formula & system & method & remark & result \\
\hline
clean W(110) & H2O adsorbed on a full inhibitor layer of diethyl sulfide (bound by Et2S → C2H5S* + C2H5*; 2.7 per nm²), cell footprint 1.48 nm², gas pressure set to 10 Pa & transition-state theory on optB88-vdW//r2SCAN+rVV10 & r2SCAN+rVV10 missed its lab check on layers' densities and losses; the reference surface relaxed to a lower form & log10 θ_mol,eq (fractional, non-reactive) at 250 °C -8.1 \\
clean (100) surface of TiN & dicarbonyl(cyclopentadienyl)(ethyl)ruthenium adsorbed on a full inhibitor layer of acetic acid (bound by AcOH → C2H3O2* + ½ H2; 5.6 per nm²), less one molecule per cell,, cell footprint 1.78 nm², gas pressure set to 10 Pa & transition-state theory on optB88-vdW//r2SCAN+rVV10 & not checked against measurements; with estimated vibrations & log10 θ_mol,eq (fractional, non-reactive) at 250 °C -1.8 \\
clean Ru(0001) & bis(hexafluoroacetylacetonato)copper adsorbed, cell footprint 1.57 nm², gas pressure set to 10 Pa & transition-state theory on r2SCAN+rVV10 & crowded by its periodic images; the adsorbed molecule has a nearly broken bond & log10 θ_mol,eq (fractional, non-reactive) at 250 °C 0.0 \\
hydroxylated monoclinic HfO2(-111) slab with a terminal OH density of 2.3 nm⁻² and a bridging OH density of 2.3 nm⁻² & tetrakis(dimethylamido)hafnium adsorbed on a full inhibitor layer of aniline (bound by aniline + OH* → C6H6N* + H2O; 4.6 per nm²), cell footprint 1.31 nm², gas pressure set to 10 Pa & transition-state theory on HSE06-D3(BJ)//r2SCAN+rVV10 & not checked against measurements; with estimated vibrations & log10 θ_mol,eq (fractional, non-reactive) at 250 °C -9.4 \\
α-cristobalite SiO2(101) with 4.9 single silanols per nm² & MoCl5 adsorbed on a full inhibitor layer of (dimethylamino)trimethylsilane (bound by SiMe3(NMe2) + H* → SiC3H9* + C2H7N; 2.5 per nm²), 1.63 nm² cell, gas at 10 Pa & transition-state theory on HSE06-D3(BJ)//r2SCAN+rVV10 & not checked against measurements; with estimated vibrations & log10 θ_mol,eq (fractional, non-reactive) at 400 °C -9.0 \\
bare Cu(111) & Si2Cl6 adsorbed on a full inhibitor layer of aniline (bound by aniline → C6H6N* + ½ H2; 5.4 per nm²), less one molecule per cell,, 1.48 nm² cell, gas at 10 Pa & transition-state theory on rev-vdW-DF2//r2SCAN+rVV10 & not checked against measurements; with estimated vibrations & log10 θ_mol,eq (fractional, non-reactive) at 400 °C -11.6 \\